DFT results

Sr2ZnGe2O7 (P-421m) / r2SCAN / rms displacement along one axis at 0 K (Sr) 0.043 Å / rms displacement along one axis at 0 K (Zn) 0.043 Å / rms displacement along one axis at 0 K (Ge) 0.037 Å / rms displacement along one axis at 0 K (O) 0.062 Å
orthorhombic CaSn intermetallic (Cmcm) / r2SCAN / phonon energy below which half of the resistivity at 77 K lies 9.7 meV
monoclinic K3CeY2Se6 (potassium cerium yttrium selenide) (C2/m) / r²SCAN+rVV10 / rms displacement at 298 K (K, a) 0.132 Å / rms displacement at 298 K (K, b) 0.132 Å / rms displacement at 298 K (K, c) 0.118 Å / rms displacement at 298 K (Ce, a) 0.088 Å / rms displacement at 298 K (Ce, b) 0.088 Å / rms displacement at 298 K (Ce, c) 0.102 Å
tetragonal Y2Cu2O2TeS (P4mm) / r2SCAN / rms displacement along one axis at 298 K (Y) 0.077 Å / rms displacement along one axis at 298 K (Cu) 0.141 Å / rms displacement along one axis at 298 K (O) 0.080 Å / rms displacement along one axis at 298 K (Te) 0.097 Å / rms displacement along one axis at 298 K (S) 0.101 Å
Ag3PO4 (P-43n), holes / r²SCAN+SOC (remark: The undoped crystal's own electrons and holes change the coefficient by 10 μV/K or more up to 10¹⁸ per cm³ at 600 K and up to 10²⁰ at 900 K, and the second set's often at heavier doping and lower temperature too. Those values, of which some even have their sign reversed, hang on the gap, and on giving electrons and holes the same relaxation time. r2SCAN usually makes a gap too narrow. HSE06 gives these bands a gap of 1.76 eV) / highest power factor over relaxation time (300 K) 18 ×10¹⁰ W/(m K² s) / highest power factor over relaxation time (600 K) 36 ×10¹⁰ W/(m K² s) / highest power factor over relaxation time (900 K) 42 ×10¹⁰ W/(m K² s)
wurtzite InAs (P63mc) / r²SCAN+rVV10 / rms displacement along one axis at 298 K (In) 0.112 Å / rms displacement along one axis at 298 K (As) 0.103 Å
cubic ordered GaSb0.25As0.75 (P-43m), conduction electrons / r²SCAN+SOC (remark: The undoped crystal's own electrons and holes change the coefficient by 10 μV/K or more up to 10¹⁸ per cm³ at 900 K, and the second set's often at heavier doping and lower temperature too. Those values hang on the gap, and on giving electrons and holes the same relaxation time. r2SCAN usually makes a gap too narrow. HSE06 gives these bands a gap of 0.69 eV) / Seebeck coefficient at 900 K (doping 1e+18 per cm³) -188 μV/K / Seebeck coefficient at 900 K (doping 1e+19 per cm³) -175 μV/K / Seebeck coefficient at 900 K (doping 1e+20 per cm³) -140 μV/K
monoclinic BaVF5 (barium vanadium fluoride) (C2/c) / r²SCAN+U and HSE06 / electronic permittivity 2.11 / ionic permittivity 4.36 / refractive index 1.45 / birefringence 0.036 / reflectance below the gap 0.034 / electronic polarisability 8.16 Å³ per formula unit